According to DFT (PBEsol), Au2SrSiS3Se [P1, No. 1] has a formation energy from the elements of -0.8 eV atom⁻¹.
At the DFT (PBEsol) level, CuAgBa2Sb2 [P-6m2, No. 187] (at the lattice parameters of Ba2AgCuAs2) shows a min. optical phonon freq. at Γ (imag. as negative) of 30.67 cm-1.
At the DFT (r2SCAN) level, ordered In0.5Al0.5P0.5As0.5 [R3m, No. 160] (+0.5% (0001) biaxial strain) shows a volume of 24 Å³ per atom.
At the DFT (PBEsol) level, LiLa2NbO6 [P21/c] (+1% biaxial strain in the (001) plane, other dimensions held) shows a strain energy per atom of 1.807 meV per atom and a mean in-plane normal stress in the tension-positive convention of 2.234 GPa.
According to r²SCAN+rVV10, InZn2AgS4 [I-42m, No. 121] has a me* of 0.17 m₀.
At the WC level, CoVSi [F-43m, No. 216] shows a computed band gap Eg of 0.5 eV.
According to r²SCAN+D3(BJ)-ATM, AgZnAlSe3 [P1] has a volume of 24 Å³ per atom.
At the evGW0@r²SCAN level, GaBa2O3Cl [P4/nmm, No. 129] (at the lattice parameters of Ba2ScO3Cl) shows a computed Eg (direct) of 3.496 eV.